Calculated properties

r2SCAN gives Ni2GeSb (Pmma) an energy of formation of -0.2 eV/atom.